Computed values

Compound; Space group; Theory; Remark; E_form [eV atom⁻¹]
Zr₂Sn₃S₅Se₅; Cm, monoclinic; PET-OMat-S (machine-learned potential); doubtful: it includes the strain energy of another functional's geometry; -0.74
ZrPdGe; Pnma, orthorhombic; DFT (PBEsol); -; -0.99
Hf₉TaNb₂O₃; P-3m1, trigonal; LAK; doubtful: it includes the strain energy of another functional's geometry; -1.09
LaSO; Cmce, orthorhombic; r2SCAN meta-GGA; -; -2.95
Sc₃Ir₂In₃; P-62m, hexagonal; BEEF-vdW; doubtful: it includes the strain energy of another functional's geometry; -0.62
Mo₂Ga₂C; P6₃/mmc, hexagonal; r2SCAN meta-GGA; -; -0.17
Cs₂Sn₂O₃; R-3m, rhombohedral; DFT (PBEsol); -; -1.46
VSb₃Rh₁₂; Im-3m, cubic; DFT (PBEsol); -; -0.29
BaIrS2; Cmcm; mBEEF; doubtful: it includes the strain energy of another functional's geometry; -1.16
La₃AgAu; Cmcm, orthorhombic; DFT-LDA; doubtful: it includes the strain energy of another functional's geometry; -0.34
Mn₂Pt₅Zn; Pbam, orthorhombic; SOGGA; doubtful: it includes the strain energy of another functional's geometry; -0.37
TiPdNiAl; F-43m, cubic; DFT (PBEsol); -; -0.67
Sc₅SiS₄; I4/m, tetragonal; WC; doubtful: it includes the strain energy of another functional's geometry; -1.79
Sr₂Mg₂SiSn; P2₁/m, monoclinic; r2SCAN+rVV10; -; -0.57
Ag₃TeSe₄; Pmn2₁, orthorhombic; DFT (PBEsol); -; 0.07
SrAl; P6₃/mmc, hexagonal; MS-PBEl; doubtful: it includes the strain energy of another functional's geometry; -0.21
Ti₈GaC₄; I4/m, tetragonal; MS0; doubtful: it includes the strain energy of another functional's geometry; -0.69
La₂YNi₂B₂N₃; I4/mmm, tetragonal; DFT (PBEsol); -; -1.15
CsCdAs; P4/nmm, tetragonal; PET-OMAD-S (machine-learned potential); -; -0.43
SrRuRhP₂; I-4m2, tetragonal; DFT-LDA; doubtful: it includes the strain energy of another functional's geometry; -1.02
HfZr₂Se₃S₃; Cm, monoclinic; r2SCAN+D3(BJ); -; -1.72
Sc5TiIn6; Immm; HSE06 hybrid DFT; doubtful: it includes the strain energy of another functional's geometry; -0.51
PtAgO₂; C2/m, monoclinic; DFT (PBEsol); -; -0.34
TiRuRhZn; F-43m, cubic; r2SCAN+SOC; -; -0.62